compound & space group & functional & net moment [μB/atom] \\
\hline
Cu$_3$Ti & #221 & MS1 & 0.40 \\